Within r2SCAN+rVV10//rev-vdW-DF2, the reaction Ni(dmap)2* → Ni(CH3N(CH3)CHCH(CH3)O)(dmap)* + H* on Ni/Si-terminated NiSi(111) (dmap: 1-dimethylamino-2-propoxide) (remark: this method puts whole depositions too far uphill) is found to have a reaction energy at infinite separation of the adsorbed species of 0.35 eV.
Al_Ga point defect near the interface of a coherent Al0.25Ga0.75N epilayer on GaN(0001) (interface 2: N-polar GaN(000-1) against Al0.25Ga0.75N, site 4.2 Å into GaN with 4 N neighbours) was studied in r²SCAN (remark: one site in one model; shallow levels aren't counted), where its lowest-energy charge state over the entire GaN bandgap equals 0.00 e.
Within r²SCAN, a sulfur substitutional on carbon (SC) in 4H-silicon carbide [P63mc] (4H polytype, charge +2, C3v symmetry, atom: the defect's S, with 4 Si as neighbours) is found to have an Einstein wavenumber ν̃_E in the stiffest direction with the remaining atoms held fixed of 413 cm-1, a middle principal Einstein frequency of the atom with the rest of the lattice held fixed of 412 cm-1 and an Einstein wavenumber along the softest principal axis (all other atoms fixed) of 411 cm-1.
The metal atom (of those within 4 Å) whose 1s level changes most at interstitial H (charge +1) in amorphous In-Ga-Zn oxide (In:Ga:Zn = 2:1:1) was studied in r²SCAN (remark: such values missed their lab check; a learned potential made the glass; some sites aren't minima in HSE06; some sites include a lasting rearrangement of the glass), where its absolute ⁶⁷Zn C_Q (mean of 7 sites where that metal is Zn) equals 31.7 MHz, its minimum absolute nuclear quadrupole coupling constant C_Q of zinc-67 among 7 sites where that atom is zinc equals 9.0 MHz, its max abs(C_Q) of ⁶⁷Zn over 7 sites where the atom is Zn equals 51.3 MHz and its site-to-site variation in the absolute ⁶⁷Zn quadrupole coupling constant C_Q (1σ, 7 zinc sites) equals 17.1 MHz.
polar orthorhombic (Pca21) Hf0.5Zr0.5O2 with Zn on 3.12% of the cation sites and compensating vacancies on 1.56% of the O sites (ε = -2% (biaxial), (111) film, Zr16Hf15ZnO63 SQS supercell, uniform P reversal, oxygen moving across the cation planes via a Pbcm structure) was studied in LDA (remark: not checked against measurements), where its polarisation switching barrier equals 126.6 meV per formula unit, its energy of the polarization-reversed state with respect to the starting state, for a fixed dopant arrangement equals 0.8 meV per formula unit and its P_s along c (ΔP/2) equals 64.7 μC/cm².
a near-interface Si vacancy with added H at Si4O5N2 on Si(001) (Si side of interface 1, d = 1.0 Å) was studied in HSE (remark: one site in one model; the passivant doesn't stay bonded at the defect), where its total spin magnetization in charge state +2 equals 1 μ_B, its shortest bond length of the H atom, to N, charge state +2 equals 1.029 Å, its IAO partial charge on H (charge state +2) equals 0.31 e and its maximum on-site spin moment from Hirshfeld partitioning, on Si, charge state +2 equals 0.50 μ_B.
Within rev-vdW-DF2, Al(CH3)3I* + Cu* → Al(CH3)2I* + Cu(CH3)* on θ-CuAl2(101) with mixed Al/Cu termination (remark: the saddle is only one stage's, and another may be higher; DFT didn't follow the whole path) is found to have a TS Al···C distance (bond cleavage) of 2.62 Å, a C···Cu distance in the TS geometry (bond making) of 2.10 Å, a magnitude of the imaginary frequency at the transition state in the rigid-slab approximation of 22 cm-1, a net charge on the adsorbate at the saddle point (Bader partitioning) of -1.36 e and a ZPE correction to the forward barrier of 0.00 eV.
Within PBEsol on r2SCAN+rVV10 geometries, a slab model of the orthorhombic Pca21 Hf0.5Zr0.5O2 (001) surface (free-standing, 6 cation layers) (c as polar axis, alternating Hf and Zr planes, 1×2 cell, positive face terminated by 2 OH⁻ and negative face by 2 H⁺, 2 Ga for Hf with 1 O vacancy per cell of 53 Å², dopants in the outermost cation layer on the negative side) (remark: not checked against measurements; includes a lasting rearrangement of the host; sensitive to the arrangement of H) is found to have a doping-induced change in the vacuum level difference (positive polar surface minus negative polar surface) of 0.02 eV.